Simulation summary

formula & system & theory & remark & log10(sr) at 300 °C, with sr the reactive sticking coefficient without blocking by the layer \\
\hline
reaction Sc(MeCp)3* → Sc(cyclo[C(CH2)CHCHCHCH])(MeCp)2* + H* on Al/Sc-terminated Al3Sc(111) precovered with 2.0 (MeCp) per nm² & in-plane cell area 2.03 nm² & harmonic transition-state theory on r2SCAN+rVV10//rev-vdW-DF2 & the same calculation in rev-vdW-DF2 missed its lab check on clean surfaces' barriers; the surface itself rearranges; any barrier to entering the layer is left out; may be too fast, as any rise to the separated fragments isn't counted & -5.8 \\
CH3CH2OH* → CH3CHOH* + H* on Ru(0001) with 1.3 2,3-dimethylbutadiene molecules per nm² preadsorbed & 1.59 nm² cell, dmbd: 2,3-dimethylbutadiene & harmonic transition-state theory on rev-vdW-DF2 & this method missed its lab check on clean surfaces' barriers; any barrier to entering the layer is left out & -3.3 \\